Simulation summary

compound, theory, remark, result
the reaction SiCl2CH3* → CH3* + SiCl2* on Ru(0001), harmonic transition-state theory on optB88-vdW//rev-vdW-DF2, the same calculation in rev-vdW-DF2 missed its lab check on barriers, "log10 of the forward rate constant in s⁻¹ at 200 °C 4.4; log10 of the forward rate constant in s⁻¹ at 300 °C 5.8; log10 of the forward rate constant in s⁻¹ at 400 °C 6.7; log10 of the reverse rate constant in s⁻¹ at 300 °C, per site at unit coverages 5.9"
elementary step CH3C(O)CHCHCHCHCH* + O* → CH2C(O)CHCHCHCHCH* + OH* on Mo(110), harmonic transition-state theory on optB88-vdW//rev-vdW-DF2, "the same calculation in rev-vdW-DF2 missed its lab check on barriers; the barrier may be too low, as DFT didn't follow the whole path", "log10 of the forward reaction rate per site in s⁻¹ at unit coverages and 200 °C -1.5; log10 of the forward reaction rate per site in s⁻¹ at unit coverages and 300 °C 0.9; log10 of the forward reaction rate per site in s⁻¹ at unit coverages and 400 °C 2.6; log10 of the reverse rate constant in s⁻¹ at 300 °C, per site at unit coverages 5.9"